r2SCAN+rVV10 run on (101)-oriented KIn2Bi3 surface (space group P-42_1m, #113) finished: specific surface energy = 0.44 J/m^2
r2SCAN meta-GGA run on (021)-oriented Y2Ni9Ga surface (space group Cmmm, #65) finished: specific surface energy = 2.02 J/m^2
r2SCAN+rVV10 run on (211)-oriented MgGeSb2 surface (space group I-42d, #122) finished: specific surface energy = 0.69 J/m^2
r2SCAN+U+rVV10 run on (110)-oriented LuCu6O8 surface (space group Fm-3m, #225) (remark: may be polar) finished: specific surface energy = 1.14 J/m^2
r2SCAN meta-GGA run on (100)-oriented ZrRhAs surface (space group F-43m, #216) finished: specific surface energy = 1.83 J/m^2
r2SCAN+rVV10 run on (11-20)-oriented InVCl3 surface (space group P6_3cm, #185) finished: specific surface energy = 0.18 J/m^2
r2SCAN meta-GGA run on SrYAgSe3 (space group Cmcm), (010) surface finished: specific surface energy = 0.62 J/m^2
r2SCAN meta-GGA run on Ta2Nb (space group Fmmm), (111) surface finished: specific surface energy = 2.71 J/m^2